First-principles data

| Formula | Space group | Method | Result |
|---|---|---|---|
| In3Bi2 | P-3m1 | rev-vdW-DF2 | E$_{f}$ 0.04 eV atom⁻¹ |
| tetragonal CsClF$_{4}$ | I4/mcm, no. 140 | HSE06 | total (electronic + ionic) dielectric constant 7.8 |
| rhombohedral Li$_{2}$Ag$_{2}$Al | R$\bar{3}$m, no. 166 | r2SCAN | optical transmission window width above the lowest-energy plasmon 0.00 eV; hyperbolic window width ΔE 0.00 eV; chroma in the L*a*b* color space 7; L* value 93; a* (CIE 1976 L*a*b*) -3; CIE b* 6 |
| BeCoLaP2 | I-4m2 | r2SCAN | bulk resistivity at room temperature 45.0 μΩ·cm |
| rock-salt YSe | Fm-3m | r²SCAN+rVV10 | magnetization M 0.00 Bohr magnetons per atom |
| cubic ZrGa$_{3}$ | Pm$\bar{3}$m, no. 221 | phonons alone in PBEsol, at 300 K | electron mean free path λ (300 K) 7.4 nm |
| KLi2AlF6 | Imm2 | r²SCAN+rVV10 | magnetization M 0.00 Bohr magnetons per atom |
| rhombohedral InGeS | R$\bar{3}$m, no. 166 | an optimally tuned hybrid (PBE-based) | tuned short-range Fock exchange fraction α 26.6 %; WF spread Ω for the orbital used to tune the hybrid 2.66 Å² |